r2SCAN predicts that Ca8Ir2Cu (No. 8) has a nearest neighbours (Ca–Ir) of 2.86 Å and a nearest neighbours (Ca–Cu) of 3.13 Å.
r2SCAN gives Ni15PdAl4 (No. 123) a states at the Fermi level per eV per atom of its element (Ni 3d) of 0.66, a states at the Fermi level per eV per atom of its element (Pd 4d) of 0.66 and a states at the Fermi level per eV per atom of its element (Al 3p) of 0.14.
r2SCAN gives Zr5N2 (C2/c) a bulk modulus of 153 GPa.
r2SCAN gives CaLa3Pt3 (No. 148) a states at the Fermi level per eV per atom of its element (Ca 3d) of 0.37, a states at the Fermi level per eV per atom of its element (La 5d) of 0.95, a states at the Fermi level per eV per atom of its element (La 4f) of 0.087 and a states at the Fermi level per eV per atom of its element (Pt 5d) of 0.092.